Computed values

the transition state of the gas-phase ligand exchange Cu(P(CH3)3)Cp + Al(CH3)3 → Cu(P(CH3)3)(CH3) + Al(CH3)2Cp, singlet path, step 1 of 2
functional: ωB97X-D3(BJ)
Cu–C separation for the bond that undergoes scission in the reaction: 2.13 angstrom
bond order (Mayer) of the Cu–C bond broken on going from reactants to products: 1.09
Al–C separation for the bond that undergoes scission in the reaction: 1.99 angstrom
bond order (Mayer) of the Al–C bond broken on going from reactants to products: 0.99
distance between the Cu and C atoms that become bonded in the reaction: 3.10 angstrom
Cu-C Mayer bond order (bond formed by the reaction): 0.00